{"compound": "cubic Cu₇Si", "space_group": "Fm-3m, #225", "system": "-0.5% uniaxial deformation along [110]", "method": "DFT-r2SCAN", "lowest optical-branch frequency at the BZ center (negative for an imaginary mode) [cm^-1]": 86.66}
{"compound": "triclinic CsRbHOCl", "space_group": "P1, #1", "method": "DFT-HSE06", "lowest optical-branch frequency at the BZ center (negative for an imaginary mode) [cm^-1]": 34.63}
{"compound": "AgVO3", "space_group": "Cm", "method": "DFT-PBEsol", "lowest optical-branch frequency at the BZ center (negative for an imaginary mode) [cm^-1]": 32.63, "mean clamped-ion dielectric constant": 4.434, "zero-frequency electronic refractive index (directional average)": 2.106}
{"compound": "cubic GaAl₆BN₈", "space_group": "F-43m, #216", "system": "under an applied pressure of 4.5 GPa", "method": "DFT-r2SCAN", "lowest optical-branch frequency at the BZ center (negative for an imaginary mode) [cm^-1]": 201.6, "average lattice thermal conductivity at room temperature [W m⁻¹ K⁻¹]": 41.21, "Tr(κL)/3 at room temperature with zero isotopic mass variance [W m⁻¹ K⁻¹]": 42.28}
{"compound": "palmierite-type Ba3Nb2O8", "space_group": "R-3m", "system": "-2.4% biaxial strain in the (0001) plane", "method": "DFT-PBEsol", "lowest optical-branch frequency at the BZ center (negative for an imaginary mode) [cm^-1]": -45.25, "mean clamped-ion dielectric constant": 3.972, "zero-frequency electronic refractive index (directional average)": 1.993, "linear birefringence (e-ray index minus o-ray index)": 0.030}
{"compound": "trigonal K₂GeH₆", "space_group": "P-3m1, #164", "system": "fixed K₂SiH₆ cell", "method": "DFT-PBEsol", "lowest optical-branch frequency at the BZ center (negative for an imaginary mode) [cm^-1]": 120.2}
{"compound": "NbNi3", "space_group": "Pmmn", "system": "-2% uniaxial strain along [010]", "method": "PET-OMAD-S (machine-learned potential)", "lowest optical-branch frequency at the BZ center (negative for an imaginary mode) [cm^-1]": 140.6}
{"compound": "cubic ScCo₂Al", "space_group": "Fm-3m, #225", "system": "fixed ScCo₂Sn cell", "method": "DFT-PBEsol", "lowest optical-branch frequency at the BZ center (negative for an imaginary mode) [cm^-1]": 178.8}
{"compound": "triclinic Cu₂GaAlS₃Se", "space_group": "P1, #1", "system": "fixed Cu₂InAlS₃Se cell", "method": "DFT-PBEsol", "lowest optical-branch frequency at the BZ center (negative for an imaginary mode) [cm^-1]": 76.75}
{"compound": "L12 TaCo₃", "space_group": "Pm-3m, #221", "system": "+1.5% biaxial (001) strain at constant perpendicular cell length", "method": "EAM (force field)", "lowest optical-branch frequency at the BZ center (negative for an imaginary mode) [cm^-1]": 150.0}
{"compound": "Sr2YAlAg2Se6", "space_group": "Cm", "method": "SevenNet-l3i5 (machine-learned potential)", "lowest optical-branch frequency at the BZ center (negative for an imaginary mode) [cm^-1]": 14.86}
{"compound": "InGaAl2Sb4", "space_group": "Cm", "method": "DFT-r2SCAN", "lowest optical-branch frequency at the BZ center (negative for an imaginary mode) [cm^-1]": 41.35}
{"compound": "tetragonal CHN", "space_group": "I4mm, #107", "system": "under an applied pressure of 4.5 GPa", "method": "DFT (LDA)", "lowest optical-branch frequency at the BZ center (negative for an imaginary mode) [cm^-1]": 337.2}
{"compound": "NbGa", "space_group": "Cmcm", "system": "-0.5% biaxial strain in the (010) plane", "method": "DFT-r2SCAN", "lowest optical-branch frequency at the BZ center (negative for an imaginary mode) [cm^-1]": 95.77}
{"compound": "BaPdSbO6", "space_group": "P312", "method": "DFT-PBEsol", "lowest optical-branch frequency at the BZ center (negative for an imaginary mode) [cm^-1]": 90.10}
{"compound": "Zr2Si", "space_group": "I4/mcm", "system": "-1.6% biaxial strain in the (001) plane", "method": "DFT-HSE06", "lowest optical-branch frequency at the BZ center (negative for an imaginary mode) [cm^-1]": 149.7}